[HSE06+D3] HfCl2 (hafnium chloride) (R-3m): theoretical band gap = 1.35 eV
[r²SCAN with independent particles and HSE06's gap, where absorption reaches 1 per μm] ZnBeO2 (Pna21), gap: HSE06, wavelength: 589, thickness: 500: photon energy at which absorption reaches 1 per μm = 4.80 eV